Formula  Space group  System  Theory  Remark  Result
KNi2Se2  I4/mmm  (100) surface, 7.7 Å film  DFT (PBEsol)  -  DOS near E_F (about ±0.2 eV) 1.008 states/eV per atom
Si₃C(11-20) slab  P3m1  5.1-Å-thick slab  DFT (r2SCAN)  -  DOS near E_F (about ±0.2 eV) 0.448 states/eV per atom
CaFe₂P₂  I4/mmm  -  DFT (PBE)  -  DOS near E_F (about ±0.2 eV) 0.412 states/eV per atom
Ni2GeSi  Pmn21  (010) surface, 5.3 Å film  DFT-LDA  doubtful  DOS near E_F (about ±0.2 eV) 0.682 states/eV per atom
TiS  -  (10-10) slab, approximately 8 Å thick, with O on the outermost S sites  DFT (r2SCAN)  -  DOS near E_F (about ±0.2 eV) 0.978 states/eV per atom
Cu(001) slab  -  8.9-Å-thick slab  DFT (PBEsol)  doubtful  DOS near E_F (about ±0.2 eV) 0.326 states/eV per atom
NbMoCr₂N₂  P4mm  -  DFT (PBEsol)  -  DOS near E_F (about ±0.2 eV) 0.438 states/eV per atom
B2 NiAl  Pm-3m  -  DFT (PBE)  -  DOS near E_F (about ±0.2 eV) 0.427 states/eV per atom; avg. Fermi velocity v_F 6.887 10⁵ m/s
TiCoSi(001) slab  Pnma  10.2-Å-thick slab  DFT (PBE)  -  DOS near E_F (about ±0.2 eV) 1.043 states/eV per atom
Au2Al  -  (001) film, about 9 Å thick, with Ga for the outermost Au  revPBE  -  DOS near E_F (about ±0.2 eV) 0.334 states/eV per atom
WC-type NbN(11-20) slab  -  11.8-Å-thick slab  DFT (r2SCAN)  -  DOS near E_F (about ±0.2 eV) 0.396 states/eV per atom
Ti₂CuAl₃(010) slab  Cm  7.7-Å-thick slab  DFT (r2SCAN)  -  DOS near E_F (about ±0.2 eV) 0.881 states/eV per atom